B2GP-PLYP-D3(BJ)//ωB97X-D3(BJ) gives the gas-phase electron-impact dissociative ionization CCl₃I + e⁻ → Cl⁺ + CCl₂I + 2e⁻ (remark: this method's mean absolute error is over its lab check's limit) a minimum energy thermochemically required for the reaction at 0 K of 15.68 eV.